compound	space group	functional	remark	result
Ti₂RuZn	P4/mmm	r2SCAN meta-GGA	-	mean density of states in a window of roughly ±0.2 eV centred on EF 0.401 states/eV per atom; mean Fermi speed 3.149 10⁵ m/s; direction-averaged Drude plasma frequency 2.982 eV; ab-plane unscreened plasma frequency 2.821 eV; intraband plasma frequency ωp (E ∥ c) 3.279 eV; orientation-averaged ρλ product 22.49 10⁻¹⁶ Ω m²
L12 Pt₃Al	-	HISS+SOC	without LO-TO splitting	highest phonon wavenumber at q = 0 (without LO–TO splitting) 226 cm⁻¹